First-principles data

Within transition-state theory on r2SCAN+rVV10, the reaction [C4H9O3P]H* + RuCp2 → [C4H9O3P]Ru(C5H5)* + CpH (RuCp2 = bis(cyclopentadienyl)ruthenium) at a full inhibitor layer of butylphosphonic acid (bound by BuPO3H2 → PC4H10O3* + ½ H2; 5.6 per nm²) on clean TiN(100) (1.78 nm² cell, gas at 10 Pa) (remark: not checked against measurements; from a constrained structure, not a true saddle; with estimated vibrations) is found to have a base-10 logarithm of the reactive sticking coefficient, 250 °C of -86.3.
Within transition-state theory with Eckart tunneling on ωB97M-V//ωB97X-D3(BJ), the ligand-exchange pathway from WF₆ + Si₂H₆ to WHF₅ + SiH₃SiH₂F in the gas phase (remark: not checked against measurements) is found to have a log10 of the per-collision reaction probability at 100 °C in the high-pressure limit of -20.3, a log10 of the per-collision reaction probability at 200 °C in the high-pressure limit of -17.0, a log10 of the per-collision reaction probability at 300 °C in the high-pressure limit of -14.8 and a log10 of the per-collision reaction probability at 400 °C in the high-pressure limit of -13.3.
the gas-phase reaction Si(CH3)2(N(CH3)2)2 + cyclo[CH2SiH2CH2SiH2] → Si(CH3)2(N(CH3)2)(CH2SiH2CH2SiH2N(CH3)2) (second reactant: a molecular model of a carbosilane ring of two Si; surface modeled: a low-k organosilicate) was studied in transition-state theory with Eckart tunneling on ωB97M-V//ωB97X-D3(BJ) (remark: not checked against measurements), where its log10 of the per-collision reaction probability at 100 °C in the high-pressure limit equals -28.9, its log10 of the per-collision reaction probability at 200 °C in the high-pressure limit equals -24.4, its log10 of the per-collision reaction probability at 300 °C in the high-pressure limit equals -21.5 and its log10 of the per-collision reaction probability at 400 °C in the high-pressure limit equals -19.4.
Within transition-state theory with Eckart tunneling on ωB97M-V//ωB97X-D3(BJ), the ligand-exchange pathway from Ti(CH₃)Cl₃ + Si₂H₆ to TiH(CH₃)Cl₂ + SiH₃SiH₂Cl in the gas phase (remark: not checked against measurements) is found to have a log10 of the per-collision reaction probability at 100 °C in the high-pressure limit of -21.4, a log10 of the per-collision reaction probability at 200 °C in the high-pressure limit of -18.0, a log10 of the per-collision reaction probability at 300 °C in the high-pressure limit of -15.8 and a log10 of the per-collision reaction probability at 400 °C in the high-pressure limit of -14.2.